Computed values

1. Zr₃Al₂O (P4₁32), S at the O position, 1-in-4 replacement: r2SCAN meta-GGA (remark: doubtful) substitution energy 2.50 eV